Simulation summary

Calculations on negative charge carriers (e⁻) in AsBi<sub>3</sub>O<sub>7</sub> (R3m, no. 160) with HSE06+SOC yield a thermopower S with 1e+18 carriers/cm³ at 300 K of -611 μV K⁻¹, a thermopower S with 1e+19 carriers/cm³ at 300 K of -414 μV K⁻¹, a thermopower S with 1e+20 carriers/cm³ at 300 K of -224 μV K⁻¹ and a thermopower S with 1e+21 carriers/cm³ at 300 K of -66 μV K⁻¹.

Calculations on holes in intermetallic ThGa<sub>2</sub> (I4<sub>1</sub>/amd, no. 141) with HSE06+SOC yield a thermopower S with 1e+18 carriers/cm³ at 300 K of 4 μV K⁻¹, a thermopower S with 1e+19 carriers/cm³ at 300 K of 39 μV K⁻¹, a thermopower S with 1e+20 carriers/cm³ at 300 K of 118 μV K⁻¹ and a thermopower S with 1e+21 carriers/cm³ at 300 K of 36 μV K⁻¹.

With HSE06+SOC, we obtain for negative charge carriers (e⁻) in InSSe (P2<sub>1</sub>/c, no. 14) a thermopower S with 1e+18 carriers/cm³ at 300 K of -478 μV K⁻¹, a thermopower S with 1e+19 carriers/cm³ at 300 K of -282 μV K⁻¹, a thermopower S with 1e+20 carriers/cm³ at 300 K of -113 μV K⁻¹ and a thermopower S with 1e+21 carriers/cm³ at 300 K of -22 μV K⁻¹.

Calculations on holes in rubidium silver vanadium sulfide (Rb<sub>2</sub>AgVS<sub>4</sub>) (Fddd, no. 70) with HSE06+SOC yield a thermopower S with 1e+18 carriers/cm³ at 300 K of 615 μV K⁻¹, a thermopower S with 1e+19 carriers/cm³ at 300 K of 418 μV K⁻¹, a thermopower S with 1e+20 carriers/cm³ at 300 K of 227 μV K⁻¹ and a thermopower S with 1e+21 carriers/cm³ at 300 K of 82 μV K⁻¹.

Calculations on electrons in C6H6CdN4O4 (P-1) with HSE06+SOC (remark: The electrons are so heavy that they may hop rather than move in bands, which the calculation assumes) yield a thermopower S with 1e+18 carriers/cm³ at 300 K of -700 μV K⁻¹, a thermopower S with 1e+19 carriers/cm³ at 300 K of -502 μV K⁻¹, a thermopower S with 1e+20 carriers/cm³ at 300 K of -303 μV K⁻¹ and a thermopower S with 1e+21 carriers/cm³ at 300 K of -100 μV K⁻¹.

Calculations on holes in tantalum nickel selenide (Ta<sub>2</sub>NiSe<sub>7</sub>) (C2/m, no. 12) with HSE06+SOC yield a thermopower S with 1e+18 carriers/cm³ at 300 K of -7 μV K⁻¹, a thermopower S with 1e+19 carriers/cm³ at 300 K of -7 μV K⁻¹, a thermopower S with 1e+20 carriers/cm³ at 300 K of -5 μV K⁻¹ and a thermopower S with 1e+21 carriers/cm³ at 300 K of 31 μV K⁻¹.

Calculations on holes in La3Mg2Sb3O14 (R-3m) with r2SCAN+SOC yield a thermopower S with 1e+18 carriers/cm³ at 300 K of 663 μV K⁻¹, a thermopower S with 1e+19 carriers/cm³ at 300 K of 466 μV K⁻¹, a thermopower S with 1e+20 carriers/cm³ at 300 K of 282 μV K⁻¹ and a thermopower S with 1e+21 carriers/cm³ at 300 K of 154 μV K⁻¹.

With r2SCAN+SOC, we obtain for negative charge carriers (e⁻) in GaOPSr (P6<sub>3</sub>mc, no. 186) a thermopower S with 1e+18 carriers/cm³ at 300 K of -534 μV K⁻¹, a thermopower S with 1e+19 carriers/cm³ at 300 K of -338 μV K⁻¹, a thermopower S with 1e+20 carriers/cm³ at 300 K of -160 μV K⁻¹ and a thermopower S with 1e+21 carriers/cm³ at 300 K of -43 μV K⁻¹.

With r2SCAN+SOC, we obtain for negative charge carriers (e⁻) in Ba<sub>8</sub>Bi<sub>4</sub>F<sub>2</sub>O (I4/mmm, no. 139) (remark: The undoped crystal's own electrons and holes change the coefficient by 10 μV/K or more up to 10¹⁹ per cm³ at 300 K, up to 10²⁰ at 600 K and up to 10²⁰ at 900 K, and the second set's often at heavier doping and lower temperature too. Those values, of which some even have their sign reversed, hang on the gap, and on giving electrons and holes the same relaxation time. r2SCAN usually makes a gap too narrow. HSE06 gives these bands a gap of 0.38 eV) a thermopower S with 1e+18 carriers/cm³ at 300 K of 54 μV K⁻¹, a thermopower S with 1e+19 carriers/cm³ at 300 K of -74 μV K⁻¹ and a thermopower S with 1e+20 carriers/cm³ at 300 K of -60 μV K⁻¹.

Calculations on holes in rubidium platinum fluoride (Rb<sub>2</sub>PtF<sub>6</sub>) (P-3m1, no. 164) with r2SCAN+SOC (remark: The holes are so heavy that they may hop rather than move in bands, which the calculation assumes) yield a thermopower S with 1e+18 carriers/cm³ at 300 K of 842 μV K⁻¹, a thermopower S with 1e+19 carriers/cm³ at 300 K of 643 μV K⁻¹, a thermopower S with 1e+20 carriers/cm³ at 300 K of 444 μV K⁻¹ and a thermopower S with 1e+21 carriers/cm³ at 300 K of 241 μV K⁻¹.

With HSE06+SOC, we obtain for holes in Bi3SbTe6 (R-3m) a thermopower S with 1e+18 carriers/cm³ at 300 K of 214 μV K⁻¹, a thermopower S with 1e+19 carriers/cm³ at 300 K of 255 μV K⁻¹, a thermopower S with 1e+20 carriers/cm³ at 300 K of 110 μV K⁻¹ and a thermopower S with 1e+21 carriers/cm³ at 300 K of 30 μV K⁻¹.

Calculations on negative charge carriers (e⁻) in sodium sulfide (Na<sub>2</sub>S<sub>5</sub>) (Pnma, no. 62) with HSE06+SOC yield a thermopower S with 1e+18 carriers/cm³ at 300 K of -650 μV K⁻¹, a thermopower S with 1e+19 carriers/cm³ at 300 K of -452 μV K⁻¹, a thermopower S with 1e+20 carriers/cm³ at 300 K of -260 μV K⁻¹ and a thermopower S with 1e+21 carriers/cm³ at 300 K of -96 μV K⁻¹.

With r2SCAN+SOC, we obtain for negative charge carriers (e⁻) in weberite-type Ca<sub>2</sub>O<sub>7</sub>Sb<sub>2</sub> a thermopower S with 1e+18 carriers/cm³ at 300 K of -357 μV K⁻¹, a thermopower S with 1e+19 carriers/cm³ at 300 K of -172 μV K⁻¹ and a thermopower S with 1e+20 carriers/cm³ at 300 K of -49 μV K⁻¹.

Calculations on holes in GeHgSe (C2/m, no. 12) with HSE06+SOC yield a thermopower S with 1e+18 carriers/cm³ at 300 K of -17 μV K⁻¹, a thermopower S with 1e+19 carriers/cm³ at 300 K of -17 μV K⁻¹, a thermopower S with 1e+20 carriers/cm³ at 300 K of -15 μV K⁻¹ and a thermopower S with 1e+21 carriers/cm³ at 300 K of 7 μV K⁻¹.

Calculations on holes in barium gallium hafnium oxide (Ba<sub>3</sub>Ga<sub>2</sub>HfO<sub>8</sub>) (P-3m1, no. 164) with HSE06+SOC yield a thermopower S with 1e+18 carriers/cm³ at 300 K of 717 μV K⁻¹, a thermopower S with 1e+19 carriers/cm³ at 300 K of 518 μV K⁻¹, a thermopower S with 1e+20 carriers/cm³ at 300 K of 322 μV K⁻¹ and a thermopower S with 1e+21 carriers/cm³ at 300 K of 138 μV K⁻¹.

With r2SCAN+SOC, we obtain for negative charge carriers (e⁻) in beta-AgMgSb (P4/nmm, no. 129) (remark: The undoped crystal's own electrons and holes change the coefficient by 10 μV/K or more up to 10²¹ per cm³ at 300 K, up to 10²¹ at 600 K and up to 10²¹ at 900 K, and the second set's often at heavier doping and lower temperature too. Those values, of which some even have their sign reversed, hang on the overlap, and on giving electrons and holes the same relaxation time. r2SCAN can close a real gap. HSE06 gives these bands no gap) a thermopower S with 1e+18 carriers/cm³ at 300 K of 7 μV K⁻¹, a thermopower S with 1e+19 carriers/cm³ at 300 K of 7 μV K⁻¹, a thermopower S with 1e+20 carriers/cm³ at 300 K of 7 μV K⁻¹ and a thermopower S with 1e+21 carriers/cm³ at 300 K of -9 μV K⁻¹.

Calculations on negative charge carriers (e⁻) in Na<sub>3</sub>O<sub>3</sub>SV (R3c, no. 161) with HSE06+SOC (remark: The electrons are so heavy that they may hop rather than move in bands, which the calculation assumes) yield a thermopower S with 1e+18 carriers/cm³ at 300 K of -778 μV K⁻¹, a thermopower S with 1e+19 carriers/cm³ at 300 K of -580 μV K⁻¹, a thermopower S with 1e+20 carriers/cm³ at 300 K of -383 μV K⁻¹ and a thermopower S with 1e+21 carriers/cm³ at 300 K of -196 μV K⁻¹.

With r2SCAN+SOC, we obtain for holes in cesium aluminum bromide (CsAlBr<sub>4</sub>) (Pnma, no. 62) a thermopower S with 1e+18 carriers/cm³ at 300 K of 663 μV K⁻¹, a thermopower S with 1e+19 carriers/cm³ at 300 K of 465 μV K⁻¹, a thermopower S with 1e+20 carriers/cm³ at 300 K of 269 μV K⁻¹ and a thermopower S with 1e+21 carriers/cm³ at 300 K of 90 μV K⁻¹.

Calculations on holes in ordered W<sub>0.75</sub>Mo<sub>0.25</sub>S<sub>2</sub> (P-6m2, no. 187) with r2SCAN+SOC (remark: The undoped crystal's own electrons and holes change the coefficient by 10 μV/K or more up to 10¹⁸ per cm³ at 900 K, and the second set's often at heavier doping and lower temperature too. Those values hang on the gap, and on giving electrons and holes the same relaxation time. r2SCAN usually makes a gap too narrow) yield a thermopower S with 1e+18 carriers/cm³ at 300 K of 441 μV K⁻¹, a thermopower S with 1e+19 carriers/cm³ at 300 K of 246 μV K⁻¹, a thermopower S with 1e+20 carriers/cm³ at 300 K of 89 μV K⁻¹ and a thermopower S with 1e+21 carriers/cm³ at 300 K of 41 μV K⁻¹.

Calculations on negative charge carriers (e⁻) in calcium aluminum telluride (CaAl<sub>2</sub>Te<sub>4</sub>) (P4/nbm, no. 125) with HSE06+SOC yield a thermopower S with 1e+18 carriers/cm³ at 300 K of -326 μV K⁻¹, a thermopower S with 1e+19 carriers/cm³ at 300 K of -150 μV K⁻¹ and a thermopower S with 1e+20 carriers/cm³ at 300 K of -67 μV K⁻¹.

With HSE06+SOC, we obtain for holes in silver magnesium aluminum fluoride (AgMgAlF<sub>6</sub>) (P-31c, no. 163) (remark: The holes are so heavy that they may hop rather than move in bands, which the calculation assumes) a thermopower S with 1e+18 carriers/cm³ at 300 K of 814 μV K⁻¹, a thermopower S with 1e+19 carriers/cm³ at 300 K of 615 μV K⁻¹, a thermopower S with 1e+20 carriers/cm³ at 300 K of 416 μV K⁻¹ and a thermopower S with 1e+21 carriers/cm³ at 300 K of 216 μV K⁻¹.

With r2SCAN+SOC, we obtain for holes in titanium cobalt phosphide (TiCoP) (Pnma, no. 62) (remark: The undoped crystal's own electrons and holes change the coefficient by 10 μV/K or more up to 10²¹ per cm³ at 300 K, up to 10²¹ at 600 K and up to 10²¹ at 900 K, and the second set's often at heavier doping and lower temperature too. Those values, of which some even have their sign reversed, hang on the overlap, and on giving electrons and holes the same relaxation time. r2SCAN can close a real gap. HSE06 gives these bands no gap) a thermopower S with 1e+18 carriers/cm³ at 300 K of 4 μV K⁻¹, a thermopower S with 1e+19 carriers/cm³ at 300 K of 5 μV K⁻¹, a thermopower S with 1e+20 carriers/cm³ at 300 K of 13 μV K⁻¹ and a thermopower S with 1e+21 carriers/cm³ at 300 K of 51 μV K⁻¹.

With HSE06+SOC, we obtain for holes in CaIn2O4 (Cmcm) a thermopower S with 1e+18 carriers/cm³ at 300 K of 652 μV K⁻¹, a thermopower S with 1e+19 carriers/cm³ at 300 K of 456 μV K⁻¹, a thermopower S with 1e+20 carriers/cm³ at 300 K of 275 μV K⁻¹ and a thermopower S with 1e+21 carriers/cm³ at 300 K of 137 μV K⁻¹.

Calculations on holes in B<sub>2</sub>BiO<sub>6</sub>Y (R-3, no. 148) with HSE06+SOC yield a thermopower S with 1e+18 carriers/cm³ at 300 K of 737 μV K⁻¹, a thermopower S with 1e+19 carriers/cm³ at 300 K of 539 μV K⁻¹, a thermopower S with 1e+20 carriers/cm³ at 300 K of 342 μV K⁻¹ and a thermopower S with 1e+21 carriers/cm³ at 300 K of 155 μV K⁻¹.